Within r2SCAN+rVV10, Ag adatom on porous free-standing graphene lacking one six-atom ring, with 6 in-plane O atoms taking the place of the rim atoms (adatom at its adsorption site, supercell with 66 sheet atoms) is found to have a Φ (atom side) of 3.80 eV.
Zr5Sn3B [P6_3/mcm] (r²SCAN geometry) was studied in r2SCAN + spin-orbit coupling, where its (ρ₀λ)_a, constant mean free path equals 46.4 ×10⁻¹⁶ Ω m², its ρ₀λ product along c (constant mean free path approximation) equals 12.3 ×10⁻¹⁶ Ω m² and its ρλ product (constant mean free path, from the direction-averaged conductivity) equals 24.1 ×10⁻¹⁶ Ω m².
CH3N(C)CHCN(CH)CH3* → CH3N(C)CHCN(C)CH3* + H* on Co(0001) was studied in harmonic transition-state theory on optB88-vdW//rev-vdW-DF2 (remark: the same calculation in rev-vdW-DF2 missed its lab check on barriers), where its log10(k_f/s⁻¹) at 200 °C equals 11.2, its log10(k_f/s⁻¹) at 300 °C equals 11.6, its log10(k_f/s⁻¹) at 400 °C equals 11.9 and its log10 of the reverse rate coefficient in s⁻¹ per surface site at 300 °C, for unit coverages of the reacting species equals 8.2.
Within r2SCAN-D4//ωB97X-D3(BJ), the gas-phase reaction e + Rh(CO)(N2) → N2⁺ + Rh(CO) + 2e (remark: not checked against measurements) is found to have a thermodynamic threshold energy at 0 K of 16.56 eV.
Dichlorobis(cyclopentadienyl)hafnium adsorbed on a full inhibitor layer of aniline (bound by aniline → C6H6N* + ½ H2; 2.0 per nm²) on clean tungsten (110) surface (1.48 nm² surface unit cell) was studied in optB88-vdW//r2SCAN+rVV10 (remark: not checked against measurements), where its adsorption energy for molecular (undissociated) adsorption, negative if favourable equals -1.09 eV.
Within r2SCAN+rVV10//rev-vdW-DF2, the Cl* adlayer on C54-TiSi2(131) (Si/Ti termination, a < b < c) (1.11 nm² surface supercell) (remark: not checked against measurements) is found to have an average formation energy per adsorbed species at 0.9 per square nanometre, relative to Cl2 in the gas phase of -3.04 eV, an average formation energy per adsorbed species at 3.6 per square nanometre, relative to Cl2 in the gas phase of -2.81 eV, an average formation energy per adsorbed species at 5.4 per square nanometre, relative to Cl2 in the gas phase of -2.63 eV, an average formation energy per adsorbed species at 9.0 per square nanometre, relative to Cl2 in the gas phase of -2.20 eV and an average formation energy per adsorbed species at 10.0 per square nanometre, relative to Cl2 in the gas phase of -2.08 eV.
An O atom (bonded to 2 In and 2 Zn; 2.80 Å from the defect) at an O vacancy (charge +2; the missing O was bonded to 2 In and 2 Zn; nearest metals Zn at 2.3 Å, In at 2.4 Å, Zn at 2.5 Å, In at 2.6 Å and Zn at 3.0 Å) in amorphous InGaZnO_x (In/Ga/Zn molar ratio 5/1/6) was studied in r2SCAN meta-GGA (remark: such values missed their lab check; a learned potential made the glass), where its ¹⁷O QCC (C_Q) equals -2.09 MHz and its electric field gradient asymmetry parameter equals 0.49.
the post-reaction complex in the gas-phase reaction of Si(CH3)3(OCH3) with HOSiH2OSiH2OH to give Si(CH3)3(OSiH2OSiH2OH) and CH3OH (singlet; path: proton relay through the neighboring OH; second reactant: a molecular model of a pair of neighbouring silanols; surface modeled: silica) was studied in ωB97M-V//ωB97X-D3(BJ) (remark: not checked against measurements), where its 298 K enthalpy referenced to the isolated reactants equals -64.7 kJ/mol.
an isolated Mo adatom on a pseudomorphic Pd monolayer on Cu(100) was studied in transition-state theory on PBEsol with r2SCAN+rVV10's prefactor (remark: not checked against measurements; the adatom is metastable, as it's lower once it enters or rearranges the surface; the adatom is partly embedded, or the surface buckles under it; probably depends on the cell's size; functionals disagree on its spin; the added element's arrangement is assumed), where its site-to-site jump frequency per path along the easiest direction at 25 °C equals 15000 s⁻¹, its site-to-site jump frequency per path along the easiest direction at 100 °C equals 740000 s⁻¹, its site-to-site jump frequency per path along the easiest direction at 250 °C equals 6.3e+07 s⁻¹ and its site-to-site jump frequency per path along the easiest direction at 400 °C equals 7.4e+08 s⁻¹.
Within a collision-limit estimate on r2SCAN-D4//PBE0-D3(BJ), the gas-phase reaction MgCpBr → MgCp + Br (remark: not checked against measurements) is found to have an upper bound on log10(k∞/s⁻¹) at 200 °C of -29.0, an upper bound on log10(k∞/s⁻¹) at 300 °C of -21.1 and an upper bound on log10(k∞/s⁻¹) at 400 °C of -15.5.
Within r2SCAN on r2SCAN+rVV10 geometries, MoS2 (2H polytype, P63/mmc) containing 3.7×10²⁰ P atoms per cm³ on 1% of its S lattice sites (bulk layered compound, periodic impurities in the neutral charge state, lattice vectors from r2SCAN+rVV10 before doping, SOC off) (remark: not checked against measurements) is found to have a Fermi velocity relative to that of the undoped band, corrected for supercell zone folding of 0.95, a fraction of spectral weight remaining in the unfolded band at the Fermi surface (FS) of 83 %, a fraction of the band's weight on phosphorus at the Fermi surface of 4.2 % and a contribution of the replaced host atom to the band at the Fermi surface before doping of 0.3 %.
the reaction SiH3CH3* → SiH2CH3* + H* on Si-terminated CoSi2(111) was studied in harmonic transition-state theory on r2SCAN+rVV10//rev-vdW-DF2 (remark: the same calculation in rev-vdW-DF2 missed its lab check on barriers), where its log10(k_f/s⁻¹) at 200 °C equals 9.8, its log10(k_f/s⁻¹) at 300 °C equals 10.1, its log10(k_f/s⁻¹) at 400 °C equals 10.3, its log10 of the reverse rate coefficient in s⁻¹ per surface site at 300 °C, for unit coverages of the reacting species equals 0.4 and its log10 of the reactive sticking coefficient at 300 °C equals -2.5.
Hf0.5Zr0.5O2 with the monoclinic P21/c structure, Sr acceptors on 9.38% of the cation sublattice, O-site vacancies (4.69%) providing charge compensation (cell and ions relaxed to zero stress, single Zr15Hf14Sr3O61 SQS cell) was studied in r2SCAN meta-GGA (remark: not checked against measurements), where its calculated band gap (counting any defect levels) equals 3.96 eV.
Within PBEsol + Landauer transport, the Σ41 (540)[001] symmetric tilt grain boundary in CsCl-type RuAl (remark: the same calculation in r2SCAN missed its lab check on pure metals' clean boundaries; a lower structure may exist; may depend on the cell's size; its magnetic state is unsure) is found to have a spin-resolved specific resistance (spin up) of 1.08 fΩ m² and a spin-down channel area-specific resistance of 1.08 fΩ m².
Within a collision-limit estimate on r2SCAN-D4//PBE0-D3(BJ) with Lindemann falloff, the gas-phase reaction PtO2 → PtO + O (remark: not checked against measurements) is found to have a lg(k_upper / s⁻¹) at 300 °C, 100 Pa of N2 of -32.5.
Within HSE06 ΔSCF on r2SCAN geometries, a metal with a share of the trapped electrons at an O vacancy (charge 0) in amorphous InGaZnO_x (In/Ga/Zn molar ratio 3/2/1) (remark: not checked against measurements; a learned potential made the glass; some sites may ionize in a larger cell; some sites aren't minima in HSE06) is found to have an In 3d binding energy minus its mean value in the defect-free film (averaged over 9 In sites) of -0.53 eV, a lowest In 3d chemical shift from the mean indium binding energy in the defect-free film (9 sites where the atom is indium) of -1.20 eV, an In 3d core-level binding energy shift relative to the In average in the defect-free film (maximum over 9 sites where the atom is In) of 0.20 eV and an In 3d ΔBE spread (1σ over the 9 selected sites that are In) of 0.39 eV.